{"formula": "Co₄MnO₅", "sg": "Imm2, #44", "xc": "r²SCAN+U", "B0 [GPa]": 138}
{"formula": "As₆Ca₃Cu₂Fe₄", "sg": "C2/m, #12", "xc": "r2SCAN", "ΔHf [eV per atom]": -0.56}
{"formula": "Cr4WO12", "sg": "C2/c", "xc": "r²SCAN+U", "maximum magnetic moment on an individual atom [Bohr magnetons]": 2.30, "magnetisation μ0M [T]": 0.00, "energy change from FM to the most stable non-FM ordering [meV per magnetic atom]": -14}
{"formula": "Ca₃Sb₄Y₂", "sg": "Cmcm, #63", "xc": "r2SCAN", "calculated VBM–CBM gap [eV]": 0.12}
{"formula": "Tl3Ba3HfIrTa4O18", "sg": "P-3m1", "xc": "r2SCAN", "B0 [GPa]": 190}
{"formula": "LiGaO2", "sg": "I-42d", "case": "(111) surface", "xc": "r²SCAN+rVV10", "surface energy σ [J/m2]": 1.70}
{"formula": "MoNb₂Te₄", "sg": "P2₁/m, #11", "xc": "r²SCAN+rVV10", "maximum magnetic moment on an individual atom [Bohr magnetons]": 0.78, "magnetisation μ0M [T]": 0.00, "spin polarization ratio at the Fermi energy (absolute value) [%]": 0.00, "energy change from FM to the most stable non-FM ordering [meV per magnetic atom]": -52}
{"formula": "CMn₂Rh₂", "sg": "P4/mmm, #123", "xc": "r2SCAN", "calculated density [g/cm3]": 8.45, "energy relative to competing phases [meV per atom]": 156, "cohesion energy [eV per atom]": 5.17, "density of states at the Fermi level [per eV per atom]": 0.41}